{"formula": "C40 tantalum digermanide", "sg": "P6_422", "xc": "TM", "density of states within about 0.2 eV of the Fermi energy [states/eV per atom]": 0.362}
{"formula": "(110)-oriented V8Ir surface", "sg": "I4/mmm", "case": "6.3 Å thick", "xc": "SevenNet-l3i5 (machine-learned potential)", "surface energy σ [J m⁻²]": 2.49}